Calculated properties

Q: What does DFT-r2SCAN give for RbTaO3 (Pm-3m)?
A: The shear modulus is 138 GPa and the Young's modulus is 339 GPa.

Task: estimate the r²SCAN+rVV10 result for CdBi3 (Pm-3m, cubic).
Answer: shear modulus 7 GPa and Young's modulus 20 GPa

Q: What does DFT-r2SCAN give for Ti3Nb4WC8 (R-3m, rhombohedral)?
A: The shear modulus is 217 GPa and the Young's modulus is 525 GPa.

Task: estimate the DFT-r2SCAN result for ThNiSn (P63mc).
Answer: shear modulus 52 GPa and Young's modulus 133 GPa

Task: estimate the r²SCAN+D4 result for Ge2Bi2Po3Te2 (P-3m1, trigonal).
Answer: shear modulus 22 GPa and Young's modulus 55 GPa

Q: What does DFT-r2SCAN give for IrPtSi (P4/nmm, tetragonal)?
A: The shear modulus is 87 GPa and the Young's modulus is 235 GPa.

Q: What does DFT-r2SCAN give for kesterite Cu2ZnSiTe4?
A: The shear modulus is 28 GPa and the Young's modulus is 73 GPa.

Q: What does DFT-r2SCAN give for cubic NiP2?
A: The shear modulus is 120 GPa and the Young's modulus is 287 GPa.

Task: estimate the DFT-r2SCAN result for CaMnSn (P4/nmm, tetragonal).
Answer: shear modulus 34 GPa and Young's modulus 83 GPa

Q: What does r²SCAN+rVV10 give for In2SnBi2 (C2/m, monoclinic)?
A: The shear modulus is 8 GPa and the Young's modulus is 23 GPa.

Q: What does DFT-r2SCAN give for CuPdTe2I (Pnma, orthorhombic)?
A: The shear modulus is 24 GPa and the Young's modulus is 64 GPa.

Q: What does DFT-r2SCAN give for ilmenite FeTiO3 (R-3, rhombohedral)?
A: The shear modulus is 71 GPa and the Young's modulus is 190 GPa.